Calculated properties

Q: What does HSE give for MoTe2O7 (space group P21/c)?
A: The calculated direct band gap is 4.22 eV, the calculated fundamental gap including spin–orbit effects is 4.16 eV, the mass per unit volume is 4.89 g/cc and the energy above the convex hull of competing phases is -4 meV atom⁻¹.